Within r2SCAN on HSE06 geometries, Li on Al's site next to Mg on Al's site in wurtzite AlN [P63mc] (charge -1, spin 1, about Cs symmetry, nucleus: N with 3 Al at 1.90 to 1.91 Å and 1 Li at 2.23 Å, 3.48 Å from the atom with the most spin) (remark: in a test radical the isotropic part was over 25% off the all-electron value) is found to have an a_iso(¹⁴N) of 20.6 MHz and a ¹⁴N anisotropic hyperfine constant b (A∥ = a + 2b) of 16.6 MHz.